wurtzite Al0.67Sc0.33N(0001) film sandwiched between Ta-terminated TaN(111) electrodes under short-circuit conditions, 8 cation planes thick, ordered alloy with zigzag chains of the rarer cation, rock-salt TaN strained to fit the film, abrupt single-domain model, polarized from bottom to top, with one N vacancy in the outermost layer at the top interface, one per 55 Å², neutral cell, planes counted from the interface that the polarization points away from by r²SCAN+rVV10 (remark: not checked against measurements; the electrode is strained by up to 5.4%; an electrode reconstructed) -> local density of states at the Fermi energy in cation plane 7 0.019 per eV per cation, local density of states at the Fermi energy in cation plane 8 0.057 per eV per cation
amorphous mixed oxide of indium, gallium and zinc in the atomic proportions 1:4:1, Ga atom (bonded to 5 O; 3.66 Å from the defect) at an O vacancy holding one H (charge -1; as H on metal; the missing O was bonded to 3 Ga and 1 Zn; nearest metals Ga at 1.5 Å, Ga at 1.8 Å, Zn at 2.2 Å, Ga at 2.4 Å and Zn at 3.4 Å) by r2SCAN meta-GGA (remark: not checked against measurements; a learned potential made the glass; it may ionize in a larger cell; metals trap two of the electrons, and in HSE06 such forms are almost never as stable as charge +1; without the cell's charged background, about 0.2 eV higher per unit of positive charge; with the core hole its sign may differ) -> initial-state contribution to the Ga 1s binding energy shift from the average over Ga atoms in the defect-free film -0.35 eV, initial-state ΔBE(Ga 1s) vs. the same atom without the defect -0.09 eV
a-In-Ga-O (cation ratio In:Ga = 1:2), Ga atom (bonded to 4 O; 2.56 Å from the defect) at an O vacancy holding one H (charge +1; as H on metal; the missing O was bonded to 1 In and 2 Ga; nearest metals Ga at 1.7 Å, In at 2.0 Å, Ga at 2.6 Å, Ga at 3.3 Å and In at 3.4 Å) by r2SCAN meta-GGA (remark: such values missed their lab check; a learned potential made the glass) -> C_Q (e²qQ/h) of ⁷¹Ga 32.7 MHz, EFG asymmetry parameter η 0.31
the aqueous cleavage of the Ta-O bond of TaO(OH)2-OTaO(OH)2 (a cluster model of Ta2O5) by F⁻, 1 further explicit water, etchant at 1 mol/L, a path on which the metal first binds the new group by ωB97M-V/SMD//B3LYP-D4 (remark: this method missed its lab check; the metal has fewer neighbors than in many solids, so may react far more easily than its film; the metal may hold too few waters; with so few waters the barrier may be far off; ωB97M-V's barriers on metals are below measured ones; forms with a further bridge, which can be much lower, were left out) -> free energy of activation ΔG_act (25 °C, max. rise from reactants or any prior minimum) 46.9 kJ mol⁻¹, log10 of the reaction rate per bond in 1/s from the Eyring equation at 25 °C with 1 M etchant 4.6